First-principles data

Compound & Symmetry & System & Functional & Remark & Result \\
\hline
Pt4Pd3 & #71 & - & HSE06 & - & density of states within about 0.2 eV of the Fermi energy 1.292 states/eV per atom \\
In2Al2P3As & #35 & neutral missing arsenic atom, 32 atoms/cell & PBEsol & doubtful: the moment doesn't fit the electron count, so bands are partly filled on this k-mesh & theoretical largest spacing between adjacent energy levels near the Fermi level 1.000 eV; theoretical energy separation between the highest filled and lowest empty states 0.000 eV \\
SrMgLaIn & F-43m & (110) surface, 11.2 Å film & r2SCAN+rVV10 & - & theoretical electronic band gap 0.0 eV \\
ScHfRhCo & F-43m & (110) surface, 11.2 Å film & optB86b-vdW & doubtful: it includes the strain energy of another functional's geometry & specific surface energy 1.8 J m⁻² \\
Y3Ru3Ga8 & #12 & - & optB88-vdW & - & density of states within about 0.4 eV of the Fermi energy 0.528 states/eV per atom \\
MoPtPd & - & (110) film, about 11 Å thick (on the ordered crystal's own axes), with Ag for the outermost Pd & HSEsol & - & theoretical electronic band gap 0.0 eV \\
La4Zn2In & #166 & - & SevenNet-0 (machine-learned potential) & - & enthalpy of formation -0.3 eV per atom \\
disilicon carbide (Si2C) & #141 & (110) facet, 5.7 Å slab & HSE06 & - & work function 5.1 eV \\